At the DFT-r2SCAN level, AgTi2C (R-3m) shows an unscreened plasma frequency of 3.11 eV, an rms Fermi velocity ⟨v_F²⟩^(1/2) of 2.82 ×10⁵ m/s, a ρ_0λ product of 15.8 ×10⁻¹⁶ Ω m², a lowest plasma frequency ω_p of 2.19 eV, a maximum Drude plasma frequency of 3.49 eV and a ρλ product along the best axis of 12.6 ×10⁻¹⁶ Ω m².

According to DFT-r2SCAN, PdNi3Y2Ge4 (P-4m2) has an unscreened plasma frequency of 4.66 eV, an rms Fermi velocity ⟨v_F²⟩^(1/2) of 5.08 ×10⁵ m/s, a ρ_0λ product of 12.1 ×10⁻¹⁶ Ω m², a lowest plasma frequency ω_p of 3.73 eV, a maximum Drude plasma frequency of 5.06 eV and a ρλ product along the best axis of 10.2 ×10⁻¹⁶ Ω m².

At the DFT-r2SCAN level, Ti2Pd5Cu (I4/mmm) shows an unscreened plasma frequency of 2.86 eV, an rms Fermi velocity ⟨v_F²⟩^(1/2) of 2.68 ×10⁵ m/s, a ρ_0λ product of 18.3 ×10⁻¹⁶ Ω m², a lowest plasma frequency ω_p of 2.71 eV, a maximum Drude plasma frequency of 3.13 eV and a ρλ product along the best axis of 15.1 ×10⁻¹⁶ Ω m².

At the DFT-r2SCAN level, Sn4Pt3U3 (I-43d) shows an unscreened plasma frequency of 1.53 eV, an rms Fermi velocity ⟨v_F²⟩^(1/2) of 1.49 ×10⁵ m/s and a ρ_0λ product of 34.0 ×10⁻¹⁶ Ω m².

According to DFT-r2SCAN, WTiB (Cmcm) has an unscreened plasma frequency of 4.69 eV, an rms Fermi velocity ⟨v_F²⟩^(1/2) of 4.83 ×10⁵ m/s, a ρ_0λ product of 11.4 ×10⁻¹⁶ Ω m², a lowest plasma frequency ω_p of 3.02 eV, a maximum Drude plasma frequency of 5.81 eV and a ρλ product along the best axis of 7.60 ×10⁻¹⁶ Ω m².

At the r2SCAN+rVV10 level, Pu3TlRb3Se8 (R-3m) shows an unscreened plasma frequency of 0.87 eV, an rms Fermi velocity ⟨v_F²⟩^(1/2) of 1.26 ×10⁵ m/s, a ρ_0λ product of 170 ×10⁻¹⁶ Ω m², a lowest plasma frequency ω_p of 0.17 eV, a maximum Drude plasma frequency of 1.06 eV and a ρλ product along the best axis of 115 ×10⁻¹⁶ Ω m².

According to DFT-r2SCAN, Li3PrBi2 (P-3m1) has an unscreened plasma frequency of 0.53 eV, an rms Fermi velocity ⟨v_F²⟩^(1/2) of 3.15 ×10⁵ m/s, a ρ_0λ product of 594 ×10⁻¹⁶ Ω m², a lowest plasma frequency ω_p of 0.42 eV, a maximum Drude plasma frequency of 0.70 eV and a ρλ product along the best axis of 406 ×10⁻¹⁶ Ω m².

According to DFT-r2SCAN, GaFe2MoN (P4/mmm) has an unscreened plasma frequency of 3.31 eV, an rms Fermi velocity ⟨v_F²⟩^(1/2) of 3.35 ×10⁵ m/s, a ρ_0λ product of 16.3 ×10⁻¹⁶ Ω m², a lowest plasma frequency ω_p of 2.93 eV, a maximum Drude plasma frequency of 3.97 eV and a ρλ product along the best axis of 11.6 ×10⁻¹⁶ Ω m².